DFT results

compound & symmetry & method & result \\
\hline
CsLiNpO3 & Cmcm & r²SCAN & hole effective mass along [001] 7.7 m_0; hole effective mass along [100] 9.5 m_0 \\
K3Na3MnBr8 & R-3m & r²SCAN+U+rVV10 & basal-plane hole effective mass 3.4 m_0; hole effective mass along [001] 8.5 m_0 \\
K2HgSiS4 & C2 & r²SCAN+rVV10 & valence-band hole effective mass at an angle of 5° to a 1.1 m_0; mh* along b 1.4 m_0; mh at 5° to the (001) plane normal 3.1 m_0 \\
Rb4Ag2BiSb & Amm2 & r²SCAN+rVV10 & hole effective mass along [001] 2.4 m_0; hole effective mass along [100] 2.4 m_0; mh* along b 6.0 m_0 \\
Cs2K3CuAs2 & P63/mmc & r²SCAN+rVV10 & basal-plane hole effective mass 2.4 m_0; hole effective mass along [001] 1.0 m_0 \\
ZrI2 & P-1 & r²SCAN+rVV10 & hole effective mass at 7° from the b axis 4.0 m_0; valence-band hole effective mass at an angle of 13° to a 11 m_0; mh at 9° to the (001) plane normal 28 m_0 \\
C12H12BiI3N2 & P-1 & r²SCAN+rVV10 & valence-band hole effective mass at an angle of 11° to a 1.3 m_0; hole eff. mass (20° from [10−1]) 4.4 m_0; effective mass of holes at 7° to the ac-plane normal 19 m_0 \\
Li2SrGeS4 & I-42m & r²SCAN & basal-plane hole effective mass 0.79 m_0; hole effective mass along [001] 1.4 m_0 \\